DFT results

1. Ga$_2$AlP$_3$ (P$\bar{4}$m2), neutral Ga vacancy (site 2 of 3), supercell of 48 atoms: DFT (r2SCAN) (remark: doubtful) net magnetic moment of the simulation cell (spin only) 0.185 μB, maximum atom-resolved spin moment 0.027 μB
2. CaNi$_4$O$_8$ (R$\bar{3}$m), Sb at the Ni position (site 1 of 2), Sb doping level: 6.25%: hybrid DFT (HSE06) net magnetic moment of the simulation cell (spin only) 9 μB, maximum atom-resolved spin moment 0.947 μB
3. K$_3$WO$_3$F$_3$ (R3), Cl at the O position, substitution level 1/9: DFT (r2SCAN) net magnetic moment of the simulation cell (spin only) 1 μB
4. monoclinic indium germanate, Cr at the Ge position, substitution level 1/8: r2SCAN+rVV10 net magnetic moment of the simulation cell (spin only) 2 μB, maximum atom-resolved spin moment 1.639 μB
5. CsLiMnTe2 (I-4m2), neutral Li interstitial, 45-atom cell: DFT (r2SCAN) (remark: not the ground state) net magnetic moment of the simulation cell (spin only) 44 μB, maximum atom-resolved spin moment 4.522 μB
6. Ag$_3$NO$_3$Se (R3c), Mn at the Ag position, substitution level 1/12: r2SCAN+rVV10 (remark: doubtful: the moment doesn't fit the electron count, so bands are partly filled on this k-mesh) net magnetic moment of the simulation cell (spin only) 5.036 μB, maximum atom-resolved spin moment 4.190 μB
7. M'-gadolinium tantalate, Sc at the Gd position, substitution level 1/4: DFT (PBEsol) net magnetic moment of the simulation cell (spin only) 21 μB, maximum atom-resolved spin moment 6.862 μB
8. Ag$_2$Cu$_2$TiS$_4$ (I$\bar{4}$2m), Sb at the S position, substitution level 1/16: DFT (r2SCAN) (remark: doubtful) net magnetic moment of the simulation cell (spin only) 0.333 μB, maximum atom-resolved spin moment 0.056 μB
9. K$_2$YSbS$_4$ (P2/m), neutral Y-on-K antisite defect (site 1 of 2), supercell of 32 atoms: DFT (r2SCAN) (remark: doubtful: the moment doesn't fit the electron count, so bands are partly filled on this k-mesh) net magnetic moment of the simulation cell (spin only) 0.667 μB, maximum atom-resolved spin moment 0.241 μB
10. Ga$_3$PAs$_2$ (P3m1), Te at the P position (site 2 of 2), Te doping level: 25%: DFT (PBEsol) (remark: doubtful) net magnetic moment of the simulation cell (spin only) 0.217 μB, maximum atom-resolved spin moment 0.036 μB
11. FeCuBi2O6 (R3), neutral Bi vacancy (site 2 of 2), 40-atom cell: TASK (remark: not the ground state; doubtful) net magnetic moment of the simulation cell (spin only) 11 μB, maximum atom-resolved spin moment 3.420 μB
12. TiVCl$_6$ (C2/m), Ni at the vanadium position, substitution level 1/4: optPBE-vdW (remark: doubtful: the run may have ended in a false, metastable or unconverged electronic or spin state) net magnetic moment of the simulation cell (spin only) 3 μB, maximum atom-resolved spin moment 2.163 μB
13. Mg$_3$Cd$_5$Te$_8$ (Pm), neutral Mg vacancy (site 1 of 3), supercell of 32 atoms: TM (remark: doubtful: the moment doesn't fit the electron count, so bands are partly filled on this k-mesh) net magnetic moment of the simulation cell (spin only) 1.9 μB, maximum atom-resolved spin moment 0.274 μB
14. SrBeAsH (P3m1), neutral As vacancy, supercell of 36 atoms: DFT (PBEsol) (remark: doubtful) net magnetic moment of the simulation cell (spin only) 0.098 μB, maximum atom-resolved spin moment 0.002 μB
15. LaSi$_2$TaO$_8$ (I$\bar{4}$), N at the O position (site 2 of 2), substitution level 1/32: DFT (r2SCAN) net magnetic moment of the simulation cell (spin only) 1 μB, maximum atom-resolved spin moment 0.536 μB
16. PbFCl-type gadolinium oxychloride, S at the Cl position, substitution level 1/8: DFT (PBEsol) net magnetic moment of the simulation cell (spin only) 57 μB, maximum atom-resolved spin moment 6.853 μB
17. GaAl$_4$BN$_6$ (P3), C at the N position (site 1 of 4), substitution level 1/18: rSCAN net magnetic moment of the simulation cell (spin only) 1 μB, maximum atom-resolved spin moment 0.329 μB
18. CaCrF$_5$ (C2/c), In at the Ca position, substitution level 1/4: DFT (PBEsol) net magnetic moment of the simulation cell (spin only) 13 μB, maximum atom-resolved spin moment 2.655 μB
19. In$_2$Ga$_6$Se$_7$S (P3m1), As at the Se position (site 3 of 7), substitution level 1/21: HLE16 (remark: doubtful) net magnetic moment of the simulation cell (spin only) 1 μB
20. scheelite-type calcium molybdate (I4$_1$/a), Er at the Mo position, substitution level 1/8: DFT (r2SCAN) net magnetic moment of the simulation cell (spin only) 6 μB, maximum atom-resolved spin moment 3.075 μB
21. CaMgAsO$_4$F (C2/c), Ge at the As position, substitution level 1/4: DFT (LDA) net magnetic moment of the simulation cell (spin only) 1 μB, maximum atom-resolved spin moment 0.375 μB
22. Mg$_3$Cd$_2$Zn$_3$Se$_8$ (Pm), Ga at the Zn position (site 2 of 3), substitution level 1/6: DFT (PBEsol) (remark: doubtful: the moment doesn't fit the electron count, so bands are partly filled on this k-mesh) net magnetic moment of the simulation cell (spin only) 0.659 μB, maximum atom-resolved spin moment 0.149 μB
23. SrLa2S2F4 (I4/mmm), Bi substituting for S, 1 in 8: r2SCAN+D3(BJ) net magnetic moment of the simulation cell (spin only) 1 μB, maximum atom-resolved spin moment 0.427 μB
24. KNaGdTaO$_5$ (P4/nmm), Se at the O position (6-fold site), substitution level 1/20: vdW-DF2 net magnetic moment of the simulation cell (spin only) 28 μB, maximum atom-resolved spin moment 6.747 μB
25. In$_2$Al$_3$N$_5$ (R3m), neutral Al vacancy (site 2 of 3), supercell of 40 atoms: PBEsol+D3(BJ) (remark: doubtful: the moment doesn't fit the electron count, so bands are partly filled on this k-mesh) net magnetic moment of the simulation cell (spin only) 2.789 μB, maximum atom-resolved spin moment 0.462 μB
26. beta-strontium orthosilicate (P2$_1$/c), Hf at the Sr position (8-fold site), substitution level 1/8: DFT (r2SCAN) net magnetic moment of the simulation cell (spin only) 2 μB
27. chalcopyrite copper gallium sulfide, Sb at the S position, substitution level 1/16: DFT (LDA) (remark: doubtful) net magnetic moment of the simulation cell (spin only) 0.000 μB, maximum atom-resolved spin moment 0.000 μB
28. CuTi$_2$O$_5$ (C2/c), neutral O vacancy (4-fold site), supercell of 32 atoms: HLE16 (remark: doubtful: the moment doesn't fit the electron count, so bands are partly filled on this k-mesh) net magnetic moment of the simulation cell (spin only) 1.299 μB, maximum atom-resolved spin moment 0.353 μB
29. Ta$_3$S$_5$ (P1), Cl at the S position (site 10 of 10), Cl doping level: 10%: PBEsol+SOC (remark: doubtful) net magnetic moment of the simulation cell (spin only) 0.000 μB, maximum atom-resolved spin moment 0.000 μB
30. NbV$_2$Sn$_2$S$_{10}$ (P$\bar{3}$m1), Sb at the Sn position, substitution level 1/6: HSEsol net magnetic moment of the simulation cell (spin only) 6.006 μB, maximum atom-resolved spin moment 1.195 μB
31. potassium hexafluorozirconate (K$_2$ZrF$_6$) (C2/c), neutral K self-interstitial, supercell of 54 atoms: DFT (LDA) net magnetic moment of the simulation cell (spin only) 1 μB, maximum atom-resolved spin moment 0.725 μB
32. HfTi$_3$O$_8$ (Immm), F at the O position (site 2 of 3), substitution level 1/32: DFT (PBEsol) (remark: doubtful: the moment doesn't fit the electron count, so bands are partly filled on this k-mesh) net magnetic moment of the simulation cell (spin only) 0.796 μB, maximum atom-resolved spin moment 0.080 μB